DFT results

Ga3AlO6 (#2), Cl(O) defect, most favourable growth environment for this defect, position 2i, (x, y, z) = (0.23, 0.33, 0.39); r2SCAN with HSE06 band edges (remark: further charges may be stable); defect formation enthalpy with the Fermi energy at midgap 0.62 eV
Ba2LaTaO6 (P21/c), Y on Ba's site, in the growth that favours it most; r2SCAN with HSE06 band edges (remark: further charges may be stable); defect formation enthalpy with the Fermi energy at midgap 0.71 eV
BaTi4O9 (#59), Nb(Ti) defect, 4e (0.25, 0.54, 0.69), under optimal growth conditions for forming this defect; r2SCAN with HSE06 band edges; defect formation enthalpy with the Fermi energy at midgap -1.26 eV
Ba2OTe (#129), V(O) defect, in the growth environment that most promotes this defect; r2SCAN+rVV10 with HSE06 band edges (remark: further charges may be stable); defect formation enthalpy with the Fermi energy at midgap -1.51 eV
ABW-type RbAlSiO4, Al(Si) defect, in the growth environment that most promotes this defect; r2SCAN with HSE06 band edges (remark: further charges may be stable); defect formation enthalpy with the Fermi energy at midgap 0.33 eV
SrSnV2O8 (#15), Si(V) defect, in the growth environment that most promotes this defect; r2SCAN with HSE06 band edges; defect formation enthalpy with the Fermi energy at midgap 1.60 eV
Ba(PF6)F (P-1), Na on Ba's site, in the growth that favours it most; r2SCAN with HSE06 band edges (remark: further charges may be stable); defect formation enthalpy with the Fermi energy at midgap -1.05 eV
BaBi2O6 (#162), Bi(Ba) defect, reservoirs: phases into which the host would decompose; r2SCAN with HSE06 band edges; defect formation enthalpy with the Fermi energy at midgap 0.66 eV
chalcopyrite CdGeP2 (#122), Mn(Ge) defect, in the growth environment that most promotes this defect; r2SCAN with HSE06 band edges; defect formation enthalpy with the Fermi energy at midgap 1.11 eV
orthorhombic perovskite PrInO3, Tm(Pr) defect, in the growth environment that most promotes this defect; r2SCAN with HSE06 band edges (remark: further charges may be stable); defect formation enthalpy with the Fermi energy at midgap 0.58 eV
Ba2Zr7O16 (#148), Cl(O) defect, 18f (0.01, 0.27, 0.96), growth conditions giving the lowest defect formation energy; r2SCAN with HSE06 band edges (remark: further charges may be stable); defect formation enthalpy with the Fermi energy at midgap 1.01 eV
PbSnTe2 (#160), Pb(Sn) defect, in the growth environment that most promotes this defect; r2SCAN+rVV10 with HSE06 band edges (remark: further charges may be stable); defect formation enthalpy with the Fermi energy at midgap 0.01 eV
Mg2Pt3O8 (#12), Ni(Mg) defect, reservoirs: phases into which the host would decompose; r2SCAN with HSE06 band edges (remark: further charges may be stable); defect formation enthalpy with the Fermi energy at midgap 0.32 eV
BaY2Si2O7F2 (#2), La(Ba) defect, in the growth environment that most promotes this defect; r2SCAN with HSE06 band edges; defect formation enthalpy with the Fermi energy at midgap -0.49 eV
zinc-blende BeTe, Mn(Be) defect, in the growth environment that most promotes this defect; r2SCAN with HSE06 band edges; defect formation enthalpy with the Fermi energy at midgap 0.60 eV
NaSn2(PO4)3 (#167), Sb(Sn) defect, in the growth environment that most promotes this defect; r2SCAN with HSE06 band edges; defect formation enthalpy with the Fermi energy at midgap 0.13 eV